Relaxed structures from a DFT study of C on As's site next to Ga on As's site in GaAs (F-43m)

They can include metastable forms and reference structures, such as a clean host or a free molecule. Learned potentials proposed many of the starting structures, and made any amorphous part.

A periodic cell (As126CGa129, net moment 1 μB), relaxed in HSE06:
256
Lattice="-11.3671 11.3671 11.3671 11.3671 -11.3671 11.3671 11.3671 11.3671 -11.3671" pbc="T T T"
As 9.948 12.782 -9.944
Ga 8.538 11.351 -8.522
As 9.968 9.918 -7.108
As 7.112 12.781 -7.105
Ga 5.683 5.684 -5.682
Ga 11.377 5.687 -5.68
Ga 8.524 8.523 -5.683
Ga 14.193 8.486 -5.693
Ga 5.684 11.369 -5.682
Ga 11.371 11.353 -5.685
As 7.103 4.261 -4.26
As 15.645 6.996 -4.305
As 4.266 7.111 -4.255
As 9.942 7.101 -4.265
As 7.103 9.949 -4.261
As 12.792 9.925 -4.264
As 4.262 12.792 -4.264
As 9.949 12.78 -4.262
Ga 5.684 2.838 -2.838
Ga 16.942 2.903 -2.794
Ga 2.847 5.681 -2.842
Ga 8.524 5.684 -2.84
Ga 14.16 5.661 -2.848
Ga 5.682 8.542 -2.826
Ga 11.353 8.523 -2.84
Ga 2.845 11.373 -2.837
Ga 8.516 11.373 -2.836
Ga 5.676 14.218 -2.837
Ga 2.842 17.046 -2.839
As 12.783 1.428 -1.426
As 18.442 1.439 -1.432
As 4.265 4.262 -1.416
As 9.964 4.258 -1.444
As 15.548 4.278 -1.358
As 1.428 7.105 -1.419
As 7.103 7.108 -1.418
As 12.774 7.106 -1.422
As 9.938 9.95 -1.422
As 4.266 9.974 -1.397
As 7.094 12.796 -1.416
As 4.257 15.631 -1.413
As 1.421 18.469 -1.417
Ga 17.044 0.001 0.001
Ga 2.845 2.836 0.001
Ga 8.535 2.84 -0.011
Ga 14.162 2.838 0.043
Ga 19.874 2.827 0.007
Ga 0.02 5.693 0.02
Ga 5.684 5.689 0.006
Ga 11.354 5.684 0.001
Ga 17.028 5.673 0.019
Ga 2.847 8.536 0.007
Ga 8.515 8.536 0.005
Ga 14.202 8.519 -0.003
Ga 0.001 11.368 0.001
Ga 5.672 11.419 0.045
Ga 11.359 11.369 -0.003
Ga 2.837 14.198 0.01
Ga 8.48 14.215 0.036
Ga 0.031 17.049 0.031
Ga 2.846 19.847 0.039
Ga 0.002 22.727 0.003
As 18.473 -1.421 1.421
As 4.264 1.412 1.425
As 9.939 1.413 1.423
As 15.62 1.419 1.428
As 1.431 4.257 1.432
As 7.11 4.262 1.415
As 18.467 4.261 1.428
As -1.42 7.105 1.428
As 4.266 7.113 1.428
As 9.936 7.112 1.422
As 15.62 7.109 1.433
As 12.783 9.948 1.416
As 1.423 9.953 1.424
As 7.094 9.962 1.425
As -1.417 18.469 1.422
As 1.424 21.3 1.425
As 12.753 4.267 1.45
As 4.268 12.859 1.483
As 1.458 15.621 1.458
As 7.025 15.611 1.473
As 4.239 18.39 1.479
Ga 2.845 -0.016 2.846
Ga 8.518 -0.013 2.843
Ga 14.202 -0.004 2.846
Ga 0 2.836 2.846
Ga 5.686 2.841 2.839
Ga 17.045 2.836 2.848
Ga -2.843 5.681 2.848
Ga 8.517 5.689 2.844
Ga 0.006 8.536 2.848
Ga 11.345 8.546 2.843
Ga -2.838 11.373 2.846
Ga 2.836 11.397 2.837
Ga 8.474 11.425 2.844
Ga 0.009 14.198 2.838
Ga -2.839 17.046 2.842
Ga 0.039 19.847 2.847
Ga 11.342 2.837 2.86
Ga 2.849 5.691 2.85
Ga 14.193 5.687 2.852
Ga 5.677 8.549 2.855
Ga 5.442 14.443 3.049
Ga 3.006 16.807 3.006
As 7.034 12.884 4.234
C 4.209 15.611 4.21
As 1.478 18.39 4.24
As 4.264 -1.453 4.265
As 9.915 -1.46 4.265
As 15.632 -1.42 4.262
As 1.424 1.412 4.265
As 7.101 1.415 4.262
As 12.77 1.408 4.267
As -1.417 4.262 4.266
As 4.267 4.262 4.268
As 9.93 4.266 4.273
As 15.622 4.262 4.266
As -4.255 7.111 4.267
As 1.428 7.113 4.267
As 7.101 7.115 4.265
As 12.771 7.118 4.265
As -1.397 9.974 4.267
As 4.269 9.987 4.27
As 9.915 9.982 4.255
As -4.265 12.792 4.263
As 1.482 12.859 4.268
As -1.414 15.631 4.257
Ga 5.199 17.008 5.2
Ga 3.048 14.443 5.443
Ga 8.479 -2.885 5.697
Ga 14.216 -2.842 5.682
Ga 5.671 -0.007 5.672
Ga 11.345 -0.022 5.684
Ga -2.839 2.838 5.685
Ga 2.838 2.841 5.686
Ga 8.516 2.84 5.688
Ga 14.197 2.837 5.685
Ga -5.682 5.684 5.684
Ga 0.005 5.689 5.685
Ga 5.688 5.691 5.688
Ga 11.359 5.689 5.688
Ga -2.827 8.542 5.682
Ga 2.855 8.549 5.677
Ga 8.521 8.542 5.684
Ga 14.206 8.525 5.685
Ga -5.683 11.369 5.685
Ga 0.045 11.418 5.673
Ga 5.697 11.429 5.698
Ga -2.838 14.218 5.677
As 4.233 12.884 7.035
As 1.472 15.611 7.026
As 9.972 -4.258 7.09
As 7.096 -1.426 7.097
As 12.797 -1.417 7.1
As 4.261 1.415 7.101
As 9.94 1.416 7.104
As -4.261 4.261 7.103
As 1.415 4.262 7.111
As 7.11 4.267 7.111
As 12.781 4.264 7.104
As -1.419 7.108 7.103
As 4.264 7.115 7.102
As 9.942 7.115 7.106
As 15.627 7.103 7.105
As -4.262 9.949 7.104
As 1.424 9.962 7.095
As 7.098 9.966 7.099
As -7.106 12.781 7.113
As -1.417 12.796 7.095
Ga 7.291 15.419 7.292
Ga 5.696 -2.885 8.48
Ga 11.386 -2.829 8.531
Ga 2.842 -0.013 8.519
Ga 8.524 -0.005 8.525
Ga -0.012 2.84 8.536
Ga 5.687 2.84 8.517
Ga 11.363 2.841 8.526
Ga -2.841 5.684 8.525
Ga 2.844 5.689 8.518
Ga 8.536 5.689 8.536
Ga -5.683 8.523 8.525
Ga 0.004 8.536 8.516
Ga 5.683 8.542 8.521
Ga 11.365 8.531 8.531
Ga -8.522 11.351 8.539
Ga -2.837 11.373 8.517
Ga 2.843 11.425 8.475
Ga 8.514 11.391 8.515
Ga 0.035 14.215 8.481
Ga 8.616 -5.592 8.616
As 4.264 -1.46 9.916
As 9.945 -1.426 9.945
As 1.422 1.413 9.94
As 7.103 1.416 9.941
As 12.784 1.42 9.943
As 4.272 4.266 9.931
As -4.266 7.101 9.943
As 1.421 7.112 9.937
As 7.106 7.115 9.943
As -1.422 9.95 9.939
As 4.254 9.982 9.916
As 9.939 9.962 9.94
As -9.945 12.782 9.948
As -4.263 12.78 9.949
As 9.966 -7.129 9.967
As 7.09 -4.258 9.972
As -1.444 4.258 9.965
As 9.962 4.266 9.963
As -7.108 9.918 9.969
Ga 5.683 -0.022 11.346
Ga 2.859 2.837 11.343
Ga 2.842 8.546 11.346
Ga 8.53 -2.829 11.387
Ga 8.526 2.841 11.364
Ga -5.681 5.687 11.377
Ga 0.001 5.684 11.355
Ga 5.687 5.689 11.36
Ga -2.841 8.523 11.353
Ga 8.53 8.531 11.366
Ga -5.686 11.353 11.371
Ga -0.004 11.369 11.359
As 7.1 -1.417 12.797
As -1.427 1.428 12.784
As 4.267 1.408 12.771
As 9.943 1.42 12.785
As 1.449 4.267 12.754
As 7.103 4.264 12.782
As -1.423 7.106 12.775
As 4.264 7.118 12.771
As -4.264 9.925 12.793
As 1.415 9.948 12.784
Ga 5.681 -2.843 14.217
Ga 2.846 -0.004 14.202
Ga 0.042 2.838 14.162
Ga 5.684 2.837 14.197
Ga -2.849 5.661 14.161
Ga 2.851 5.687 14.194
Ga -5.694 8.486 14.194
Ga -0.004 8.519 14.202
Ga 5.684 8.525 14.206
As -1.359 4.278 15.549
As 4.262 -1.42 15.633
As 1.427 1.419 15.621
As 4.265 4.262 15.623
As -4.306 6.996 15.646
As 1.432 7.109 15.621
As 7.104 7.103 15.628
Ga -2.794 2.903 16.943
Ga 0 0.001 17.045
Ga 2.848 2.836 17.046
Ga 0.019 5.673 17.029
As -1.432 1.439 18.443
As 1.42 -1.421 18.474
As 1.428 4.261 18.468
Ga 0.006 2.827 19.875

A periodic cell (As126CGa129, charge -1, net moment 2 μB), relaxed in r2SCAN:
256
Lattice="-11.3357 11.3357 11.3357 11.3357 -11.3357 11.3357 11.3357 11.3357 -11.3357" pbc="T T T"
As 9.921 12.748 -9.919
Ga 8.52 11.319 -8.499
As 9.944 9.89 -7.088
As 7.093 12.744 -7.087
Ga 5.666 5.671 -5.665
Ga 11.361 5.672 -5.665
Ga 8.506 8.5 -5.665
Ga 14.171 8.462 -5.662
Ga 5.668 11.337 -5.667
Ga 11.338 11.326 -5.665
As 7.085 4.251 -4.251
As 15.618 6.989 -4.335
As 9.922 7.081 -4.253
As 12.756 9.906 -4.253
As 4.253 12.757 -4.251
As 4.25 7.091 -4.244
As 7.085 9.92 -4.249
As 9.916 12.749 -4.248
As 4.249 18.419 -4.249
Ga 14.164 5.679 -2.873
Ga 5.668 2.832 -2.833
Ga 8.506 5.67 -2.835
Ga 5.664 8.516 -2.821
Ga 11.332 8.503 -2.833
Ga 2.836 11.341 -2.831
Ga 8.493 11.342 -2.825
Ga 5.66 14.18 -2.825
Ga 2.838 16.995 -2.826
As 1.416 1.412 -1.414
As 18.42 1.431 -1.429
As 4.25 4.249 -1.416
As 9.943 4.246 -1.443
As 15.582 4.265 -1.433
As 1.419 7.089 -1.414
As 7.083 7.086 -1.416
As 12.752 7.082 -1.425
As 4.254 9.943 -1.395
As 9.913 9.922 -1.414
As 7.075 12.762 -1.407
As 4.248 15.587 -1.401
As 1.421 18.412 -1.407
Ga 2.834 2.829 0.004
Ga 8.517 2.833 -0.016
Ga 14.172 2.839 -0.007
Ga 0.008 5.667 0.008
Ga 5.667 5.667 0.001
Ga 11.335 5.671 -0.008
Ga 2.834 8.506 0.001
Ga 8.494 8.509 0.003
Ga 14.167 8.498 -0.008
Ga 11.323 11.342 0.006
Ga 5.652 11.382 0.042
Ga 2.819 14.163 0.017
Ga 0.036 16.989 0.037
Ga 2.846 19.785 0.049
Ga 0.007 22.661 0.007
Ga 8.446 14.185 0.05
As 4.252 1.41 1.419
As 9.919 1.412 1.415
As 15.588 1.42 1.413
As 1.425 4.249 1.426
As 7.092 4.247 1.409
As 12.749 4.253 1.416
As -1.415 7.088 1.419
As 4.251 7.085 1.419
As 9.914 7.088 1.415
As 15.585 7.083 1.413
As 1.415 9.92 1.416
As 7.072 9.925 1.418
As 12.747 9.92 1.415
As 9.902 12.763 1.425
As -1.408 18.412 1.422
As 1.424 21.24 1.425
As 4.25 12.813 1.471
As 1.465 15.594 1.466
As 7.005 15.573 1.489
As 4.234 18.345 1.487
Ga 2.842 -0.016 2.843
Ga 8.5 -0.014 2.834
Ga 14.167 0 2.831
Ga 0.003 2.829 2.835
Ga 5.672 2.829 2.832
Ga 11.333 2.83 2.832
Ga 17.009 2.833 2.832
Ga 2.84 5.666 2.841
Ga 8.499 5.668 2.833
Ga 14.166 5.673 2.833
Ga 0 8.506 2.835
Ga 5.659 8.509 2.841
Ga 11.317 8.518 2.836
Ga -2.832 11.341 2.836
Ga 2.822 11.358 2.823
Ga 8.449 11.378 2.838
Ga 0.016 14.163 2.82
Ga -2.827 16.995 2.839
Ga 0.048 19.785 2.847
Ga 5.401 14.396 3.041
Ga 3.035 16.762 3.036
As 15.587 -1.416 4.249
As 12.741 7.093 4.249
As 4.245 9.933 4.246
As 9.889 9.948 4.249
As 6.99 12.818 4.217
As -1.402 15.587 4.249
C 4.191 15.565 4.192
As 1.486 18.345 4.235
As -4.25 18.419 4.25
As 12.749 -4.252 4.25
As 9.888 -1.454 4.259
As 4.252 -1.443 4.253
As 1.418 1.41 4.253
As 7.083 1.408 4.251
As 12.742 1.407 4.251
As -1.417 4.249 4.251
As 4.257 4.247 4.258
As 9.916 4.249 4.251
As 15.584 4.25 4.25
As -4.245 7.091 4.251
As 1.418 7.085 4.252
As 7.083 7.087 4.252
As -1.397 9.942 4.254
As -4.252 12.757 4.254
As 1.47 12.813 4.251
Ga 3.039 14.395 5.402
Ga 5.393 16.658 5.395
Ga 8.476 14.144 5.627
Ga 11.32 -5.661 5.677
Ga 8.455 -2.908 5.668
Ga 14.167 -2.834 5.667
Ga 5.662 -0.02 5.663
Ga 11.317 -0.022 5.665
Ga -2.834 2.832 5.669
Ga 2.831 2.829 5.673
Ga 8.499 2.826 5.667
Ga 14.164 2.829 5.667
Ga -5.666 5.671 5.667
Ga 0 5.667 5.668
Ga 5.673 5.667 5.674
Ga 11.333 5.667 5.669
Ga -2.822 8.516 5.665
Ga 2.84 8.509 5.66
Ga 8.498 8.508 5.671
Ga 14.167 8.501 5.669
Ga -5.668 11.337 5.669
Ga 11.329 11.339 5.671
Ga 0.04 11.382 5.653
Ga 5.666 11.358 5.667
Ga -2.826 14.18 5.661
Ga 7.002 -6.987 7.003
As 4.215 12.818 6.991
As 1.488 15.573 7.006
As 12.748 -7.084 7.086
As 9.919 -4.253 7.107
As 7.077 -1.44 7.078
As 12.759 -1.412 7.085
As 4.25 1.408 7.084
As 9.913 1.408 7.084
As 1.408 4.247 7.093
As 7.091 4.249 7.092
As 12.75 4.249 7.086
As -4.252 4.251 7.086
As -1.417 7.085 7.084
As 4.251 7.087 7.084
As 9.919 7.087 7.087
As -4.25 9.92 7.086
As 1.417 9.925 7.072
As 7.08 9.926 7.081
As 12.749 9.917 7.09
As -7.088 12.744 7.094
As -1.408 12.761 7.076
Ga 2.836 11.377 8.45
Ga 0.049 14.185 8.447
Ga 11.327 -8.494 8.514
Ga 8.46 -5.73 8.459
Ga 14.165 -5.667 8.503
Ga 5.667 -2.908 8.456
Ga 11.338 -2.831 8.496
Ga 2.833 -0.014 8.501
Ga 8.493 -0.02 8.494
Ga -0.017 2.833 8.518
Ga 5.666 2.826 8.5
Ga 11.331 2.828 8.502
Ga -2.836 5.67 8.507
Ga 2.832 5.668 8.5
Ga 8.513 5.664 8.514
Ga -5.666 8.499 8.507
Ga 0.002 8.508 8.495
Ga 5.67 8.508 8.499
Ga 11.339 8.496 8.512
Ga -8.5 11.319 8.52
Ga -2.826 11.342 8.494
Ga 8.5 11.338 8.501
Ga 5.625 14.144 8.475
As 9.926 -7.065 9.927
As 7.107 -4.253 9.919
As 4.258 -1.454 9.889
As 9.918 -1.421 9.918
As 1.414 1.412 9.92
As 7.083 1.408 9.913
As 12.75 1.417 9.917
As -1.444 4.246 9.944
As 4.25 4.249 9.917
As 9.935 4.25 9.936
As -4.254 7.081 9.923
As 1.414 7.088 9.915
As 7.086 7.087 9.919
As -7.089 9.89 9.945
As -1.415 9.922 9.914
As 4.248 9.948 9.89
As 9.919 9.918 9.92
As -4.249 12.748 9.917
As 1.424 12.763 9.903
Ga 8.513 -8.494 11.328
Ga 5.676 -5.662 11.321
Ga 8.495 -2.832 11.339
Ga 5.664 -0.023 11.318
Ga 11.331 -0.002 11.332
Ga 2.831 2.83 11.334
Ga 8.501 2.828 11.332
Ga -0.009 5.671 11.336
Ga 5.669 5.667 11.334
Ga -2.834 8.503 11.333
Ga 2.835 8.518 11.318
Ga 8.511 8.496 11.34
Ga -5.666 11.325 11.339
Ga 0.005 11.342 11.324
Ga 5.67 11.339 11.33
Ga -5.666 5.672 11.362
As 7.085 -7.084 12.749
As 4.25 1.406 12.743
As 4.249 7.093 12.742
As 1.414 9.92 12.748
As 7.084 -1.412 12.759
As 9.916 1.417 12.751
As 7.085 4.249 12.751
As 1.415 4.253 12.75
As -1.426 7.082 12.754
As -4.254 9.906 12.758
As 7.089 9.917 12.75
Ga 8.502 -5.667 14.166
Ga 5.666 -2.834 14.167
Ga 2.83 0 14.168
Ga -0.008 2.839 14.174
Ga 5.666 2.829 14.164
Ga -2.874 5.679 14.166
Ga 2.832 5.673 14.166
Ga -5.663 8.461 14.172
Ga -0.009 8.498 14.168
Ga 5.668 8.501 14.167
As 4.248 -1.417 15.588
As 1.412 1.42 15.588
As -1.433 4.266 15.583
As 4.249 4.25 15.585
As -4.336 6.989 15.619
Ga 2.831 2.833 17.01
As -1.429 1.431 18.421

A periodic cell (As126CGa129, charge -1, net moment 2 μB), relaxed in HSE06:
256
Lattice="-11.3671 11.3671 11.3671 11.3671 -11.3671 11.3671 11.3671 11.3671 -11.3671" pbc="T T T"
Ga 11.374 11.358 -11.36
Ga 8.543 11.352 -8.522
As 7.106 7.104 -7.106
As 9.971 9.919 -7.108
As 7.112 12.781 -7.107
Ga 5.682 5.688 -5.681
Ga 11.392 5.69 -5.682
Ga 8.529 8.524 -5.681
Ga 14.21 8.486 -5.678
Ga 5.684 11.369 -5.683
Ga 11.369 11.358 -5.68
As 7.105 4.264 -4.263
As 15.661 7.009 -4.348
As 4.262 7.112 -4.256
As 9.95 7.102 -4.265
As 7.105 9.949 -4.261
As 12.792 9.934 -4.266
As 4.265 12.794 -4.263
As 9.944 12.785 -4.26
As 4.261 18.471 -4.261
Ga 14.202 5.696 -2.884
Ga 5.684 2.841 -2.841
Ga 2.839 5.686 -2.84
Ga 8.53 5.686 -2.843
Ga 5.68 8.54 -2.829
Ga 11.364 8.527 -2.841
Ga 2.844 11.374 -2.84
Ga 8.517 11.375 -2.832
Ga 5.676 14.22 -2.833
Ga 2.845 17.043 -2.834
As 1.42 1.417 -1.418
As 18.474 1.434 -1.43
As 4.262 4.262 -1.42
As 9.971 4.258 -1.448
As 15.624 4.282 -1.435
As 1.424 7.11 -1.418
As 7.103 7.106 -1.42
As 12.788 7.102 -1.429
As 4.266 9.971 -1.4
As 9.941 9.95 -1.418
As 7.095 12.798 -1.411
As 4.259 15.631 -1.405
As 1.425 18.464 -1.411
Ga 17.052 0.003 -0.005
Ga 2.843 2.838 0.004
Ga 8.541 2.842 -0.016
Ga 14.212 2.849 -0.007
Ga 0.011 5.685 0.011
Ga 5.683 5.684 0.001
Ga 11.366 5.687 -0.008
Ga 2.843 8.531 0.001
Ga 8.517 8.533 0.003
Ga 14.206 8.523 -0.008
Ga 5.668 11.414 0.041
Ga 11.355 11.374 0.006
Ga 2.827 14.203 0.016
Ga 0.035 17.038 0.036
Ga 2.853 19.841 0.049
Ga 8.469 14.225 0.05
As 12.784 -1.418 1.416
As -1.419 1.417 1.421
As 4.264 1.414 1.423
As 9.946 1.416 1.419
As 15.63 1.425 1.417
As 1.43 4.262 1.431
As 7.112 4.259 1.413
As 12.785 4.266 1.42
As -1.419 7.11 1.424
As 4.264 7.106 1.423
As 9.942 7.108 1.419
As 1.419 9.949 1.42
As 12.783 9.949 1.418
As 7.091 9.953 1.421
As 9.93 12.799 1.429
As -1.412 18.464 1.426
As 1.428 21.3 1.428
As 4.262 12.85 1.475
As 1.468 15.638 1.469
As 7.023 15.616 1.492
As 4.245 18.397 1.491
Ga 17.051 -2.842 2.84
Ga 8.524 -0.014 2.842
Ga 14.206 0.001 2.838
Ga 0.003 2.838 2.843
Ga 5.688 2.837 2.84
Ga 11.365 2.839 2.84
Ga 17.056 2.842 2.84
Ga -2.84 5.686 2.839
Ga 2.849 5.683 2.85
Ga 8.523 5.685 2.841
Ga 14.205 5.689 2.84
Ga 0.001 8.531 2.844
Ga 5.674 8.533 2.848
Ga 11.349 8.543 2.843
Ga -2.841 11.374 2.845
Ga 2.829 11.39 2.83
Ga 8.472 11.409 2.843
Ga 0.015 14.203 2.827
Ga -2.835 17.043 2.846
Ga 2.85 -0.015 2.851
Ga 0.048 19.841 2.854
Ga 5.411 14.44 3.047
Ga 3.041 16.808 3.042
As 7.005 12.852 4.223
C 4.197 15.608 4.198
As 1.49 18.397 4.246
As 12.784 -4.263 4.262
As 9.915 -1.457 4.271
As 4.263 -1.446 4.264
As 15.63 -1.419 4.26
As 1.422 1.414 4.265
As 7.103 1.412 4.263
As 12.777 1.411 4.263
As -1.421 4.262 4.263
As 4.269 4.259 4.27
As 9.944 4.262 4.262
As 15.627 4.263 4.262
As -4.257 7.112 4.263
As 1.422 7.106 4.264
As 7.103 7.107 4.263
As 12.777 7.114 4.261
As -1.4 9.971 4.267
As 4.257 9.961 4.258
As 9.916 9.977 4.26
As -4.263 12.794 4.266
As 1.474 12.85 4.263
As -1.406 15.631 4.26
Ga 3.046 14.44 5.412
Ga 5.394 16.713 5.395
Ga 8.512 14.166 5.625
Ga 11.353 -5.675 5.694
Ga 8.479 -2.914 5.685
Ga 14.206 -2.841 5.682
Ga 5.677 -0.019 5.678
Ga 11.348 -0.022 5.68
Ga -2.842 2.841 5.685
Ga 2.839 2.837 5.689
Ga 8.522 2.835 5.683
Ga 14.203 2.838 5.683
Ga -5.682 5.688 5.683
Ga 0.001 5.684 5.684
Ga 5.689 5.683 5.69
Ga 11.365 5.684 5.685
Ga -2.83 8.54 5.681
Ga 2.848 8.533 5.675
Ga 8.522 8.532 5.685
Ga 14.206 8.526 5.685
Ga -5.684 11.369 5.685
Ga 0.04 11.414 5.669
Ga 5.682 11.389 5.683
Ga 11.361 11.37 5.686
Ga -2.834 14.22 5.676
Ga 7.023 -6.987 7.024
As 4.222 12.852 7.005
As 1.491 15.616 7.024
As 12.785 -7.103 7.106
As 9.95 -4.26 7.128
As 7.096 -1.443 7.097
As 12.795 -1.414 7.104
As 4.262 1.412 7.104
As 9.94 1.413 7.103
As -4.263 4.264 7.105
As 1.412 4.259 7.113
As 7.111 4.261 7.112
As 12.785 4.262 7.105
As -1.421 7.106 7.104
As 4.262 7.107 7.104
As 9.946 7.107 7.107
As -4.261 9.949 7.106
As 12.785 9.945 7.11
As 1.42 9.953 7.092
As 7.099 9.953 7.1
As -7.108 12.78 7.113
As -1.412 12.798 7.096
Ga 11.361 -8.515 8.538
Ga 8.496 -5.735 8.497
Ga 5.684 -2.914 8.48
Ga 11.372 -2.835 8.52
Ga 2.841 -0.014 8.524
Ga 8.517 -0.018 8.518
Ga -0.017 2.842 8.542
Ga 5.682 2.835 8.523
Ga 11.362 2.837 8.525
Ga -2.844 5.686 8.531
Ga 2.84 5.685 8.524
Ga 8.536 5.681 8.537
Ga -5.682 8.524 8.53
Ga 0.002 8.533 8.518
Ga 5.685 8.532 8.523
Ga 11.371 8.52 8.535
Ga -8.523 11.352 8.544
Ga -2.833 11.375 8.518
Ga 2.842 11.409 8.473
Ga 8.522 11.368 8.523
Ga 0.049 14.225 8.47
Ga 5.624 14.166 8.512
As 4.27 -1.457 9.915
As 9.946 -1.423 9.946
As 1.418 1.416 9.947
As 7.102 1.413 9.941
As 12.785 1.422 9.944
As 4.262 4.262 9.944
As 1.418 7.108 9.943
As 7.106 7.107 9.947
As 9.947 9.947 9.948
As -1.419 9.95 9.942
As 4.259 9.977 9.917
As -4.261 12.785 9.945
As 1.428 12.799 9.931
As 9.959 -7.085 9.96
As 7.127 -4.261 9.95
As -1.449 4.258 9.972
As 9.962 4.263 9.963
As -4.266 7.102 9.951
As -7.108 9.919 9.972
Ga 5.679 -0.022 11.349
Ga 2.842 8.543 11.35
Ga 8.537 -8.515 11.362
Ga 5.693 -5.675 11.354
Ga 8.519 -2.836 11.372
Ga 11.363 0 11.364
Ga 2.839 2.839 11.366
Ga 8.524 2.837 11.363
Ga -5.682 5.689 11.393
Ga -0.009 5.687 11.367
Ga 5.684 5.684 11.366
Ga -2.842 8.527 11.365
Ga 8.534 8.52 11.372
Ga -5.681 11.358 11.37
Ga 0.005 11.374 11.356
As 7.105 -7.103 12.785
As 4.261 -4.263 12.784
As 7.103 -1.414 12.796
As 4.262 1.411 12.778
As 9.943 1.422 12.786
As 1.419 4.266 12.785
As 7.104 4.262 12.786
As -1.43 7.102 12.789
As 4.26 7.114 12.778
As -4.267 9.934 12.793
As 7.109 9.945 12.786
Ga 5.682 -2.841 14.207
Ga 2.838 0.001 14.207
Ga -0.008 2.849 14.213
Ga 5.682 2.838 14.204
Ga -2.884 5.696 14.203
Ga 2.84 5.689 14.206
Ga -5.679 8.485 14.211
Ga -0.009 8.523 14.207
As 4.26 -1.42 15.631
As 1.416 1.425 15.631
As -1.436 4.282 15.625
As 4.261 4.263 15.628
As -4.349 7.009 15.662
Ga 2.839 2.842 17.057
As -1.431 1.434 18.475
